Calculated properties

We ran r2SCAN+U on Fe1 O5 Sc1 Sr2 (No. 36) and found that its vib. free energy (50 K) is 57 meV atom⁻¹, its vib. free energy (100 K) is 55 meV atom⁻¹, its vib. free energy (200 K) is 45 meV atom⁻¹, its vib. free energy (298 K) is 27 meV atom⁻¹, its vib. free energy (600 K) is -67 meV atom⁻¹ and its vib. free energy (1000 K) is -248 meV atom⁻¹.

When Mo1 S1 Se1 (No. 164) is calculated with r2SCAN+rVV10, the vib. free energy (50 K) is 46 meV atom⁻¹, the vib. free energy (100 K) is 44 meV atom⁻¹, the vib. free energy (200 K) is 32 meV atom⁻¹, the vib. free energy (298 K) is 11 meV atom⁻¹, the vib. free energy (600 K) is -94 meV atom⁻¹ and the vib. free energy (1000 K) is -292 meV atom⁻¹.

When Ge4 Se3 Te1 (No. 160) is calculated with r2SCAN+rVV10, the vib. free energy (50 K) is 21 meV atom⁻¹, the vib. free energy (100 K) is 14 meV atom⁻¹, the vib. free energy (200 K) is -12 meV atom⁻¹, the vib. free energy (298 K) is -51 meV atom⁻¹, the vib. free energy (600 K) is -212 meV atom⁻¹ and the vib. free energy (1000 K) is -486 meV atom⁻¹.

We ran DFT (r2SCAN) on Cu3 K3 P2 (No. 166) and found that its vib. free energy (50 K) is 28 meV atom⁻¹, its vib. free energy (100 K) is 22 meV atom⁻¹, its vib. free energy (200 K) is -1 meV atom⁻¹, its vib. free energy (298 K) is -35 meV atom⁻¹, its vib. free energy (600 K) is -183 meV atom⁻¹ and its vib. free energy (1000 K) is -438 meV atom⁻¹.

We ran r2SCAN+U on F6 Mo1 Ni1 (No. 148) and found that its vib. free energy (50 K) is 53 meV atom⁻¹, its vib. free energy (100 K) is 51 meV atom⁻¹, its vib. free energy (200 K) is 40 meV atom⁻¹, its vib. free energy (298 K) is 19 meV atom⁻¹, its vib. free energy (600 K) is -81 meV atom⁻¹ and its vib. free energy (1000 K) is -272 meV atom⁻¹.

We ran DFT (r2SCAN) on Pt1 Si3 Y2 (No. 191) and found that its vib. free energy (50 K) is 40 meV atom⁻¹, its vib. free energy (100 K) is 37 meV atom⁻¹, its vib. free energy (200 K) is 21 meV atom⁻¹, its vib. free energy (298 K) is -5 meV atom⁻¹, its vib. free energy (600 K) is -126 meV atom⁻¹ and its vib. free energy (1000 K) is -344 meV atom⁻¹.

We ran DFT (r2SCAN) on Al2 O1 Sc6 (No. 225) and found that its vib. free energy (50 K) is 39 meV atom⁻¹, its vib. free energy (100 K) is 37 meV atom⁻¹, its vib. free energy (200 K) is 23 meV atom⁻¹, its vib. free energy (298 K) is -1 meV atom⁻¹, its vib. free energy (600 K) is -117 meV atom⁻¹ and its vib. free energy (1000 K) is -329 meV atom⁻¹.

We ran r2SCAN+U on MgCoTeO6 (P-31c) and found that its vib. free energy (50 K) is 78 meV atom⁻¹, its vib. free energy (100 K) is 77 meV atom⁻¹, its vib. free energy (200 K) is 71 meV atom⁻¹, its vib. free energy (298 K) is 59 meV atom⁻¹, its vib. free energy (600 K) is -12 meV atom⁻¹ and its vib. free energy (1000 K) is -160 meV atom⁻¹.

When Ga1 Mg1 O4 Rh1 (No. 91) is calculated with DFT (r2SCAN), the vib. free energy (50 K) is 74 meV atom⁻¹, the vib. free energy (100 K) is 73 meV atom⁻¹, the vib. free energy (200 K) is 67 meV atom⁻¹, the vib. free energy (298 K) is 55 meV atom⁻¹, the vib. free energy (600 K) is -18 meV atom⁻¹ and the vib. free energy (1000 K) is -169 meV atom⁻¹.

We ran r2SCAN+rVV10 on As2 K2 V1 (No. 72) and found that its vib. free energy (50 K) is 26 meV atom⁻¹, its vib. free energy (100 K) is 21 meV atom⁻¹, its vib. free energy (200 K) is -3 meV atom⁻¹, its vib. free energy (298 K) is -37 meV atom⁻¹, its vib. free energy (600 K) is -187 meV atom⁻¹ and its vib. free energy (1000 K) is -444 meV atom⁻¹.

When As2 S6 Sn1 Tl2 (No. 147) is calculated with r2SCAN+rVV10, the vib. free energy (50 K) is 30 meV atom⁻¹, the vib. free energy (100 K) is 24 meV atom⁻¹, the vib. free energy (200 K) is -1 meV atom⁻¹, the vib. free energy (298 K) is -36 meV atom⁻¹, the vib. free energy (600 K) is -185 meV atom⁻¹ and the vib. free energy (1000 K) is -443 meV atom⁻¹.

When Cr1 P1 S1 Se3 (No. 12) is calculated with r2SCAN+rVV10, the vib. free energy (50 K) is 40 meV atom⁻¹, the vib. free energy (100 K) is 36 meV atom⁻¹, the vib. free energy (200 K) is 19 meV atom⁻¹, the vib. free energy (298 K) is -8 meV atom⁻¹, the vib. free energy (600 K) is -133 meV atom⁻¹ and the vib. free energy (1000 K) is -356 meV atom⁻¹.